TiN(100) (clean surface), reaction Mo(CO)6 → Mo(CO)5* + CO* at a full inhibitor layer of ethanethiol (bound by EtSH → C2H5S* + ½ H2; 5.0 per nm²), 1.78 nm² cell; r2SCAN+rVV10 (remark: not checked against measurements; its electronic state is in doubt); activation barrier (from the adsorbed state) 2.20 eV